Computed values

r2SCAN meta-GGA run on orthorhombic La2CoN3 in Immm finished: shear modulus = 80 GPa, Young's modulus = 206 GPa
r²SCAN+rVV10 run on Cs2BaMn4P4 in I4/mmm finished: shear modulus = 26 GPa, Young's modulus = 62 GPa
r2SCAN meta-GGA run on LiCaCuS2 in P3m1 finished: shear modulus = 44 GPa, Young's modulus = 109 GPa
r²SCAN+rVV10 run on monoclinic MnOCl in P2_1/m finished: shear modulus = 25 GPa, Young's modulus = 61 GPa
r2SCAN meta-GGA run on tetragonal Ni6AlSi in P4/mmm finished: shear modulus = 113 GPa, Young's modulus = 290 GPa
r2SCAN meta-GGA run on orthorhombic Na7VO6 in Pna2_1 finished: shear modulus = 23 GPa, Young's modulus = 59 GPa
r²SCAN+U run on hexagonal Fe9F29 in P6_3/m finished: shear modulus = 27 GPa, Young's modulus = 57 GPa
r2SCAN meta-GGA run on orthorhombic VNi8Si2 in Immm finished: shear modulus = 95 GPa, Young's modulus = 250 GPa
r2SCAN meta-GGA run on tetragonal ZrWC2 in P4/mmm finished: shear modulus = 201 GPa, Young's modulus = 492 GPa
r2SCAN meta-GGA run on Co3Ni4Pt in P-6m2 finished: shear modulus = 92 GPa, Young's modulus = 243 GPa
r2SCAN meta-GGA run on Z-phase CrTaN finished: shear modulus = 180 GPa, Young's modulus = 442 GPa
r2SCAN meta-GGA run on monoclinic Pb2RhOsO6 in C2/m finished: shear modulus = 60 GPa, Young's modulus = 161 GPa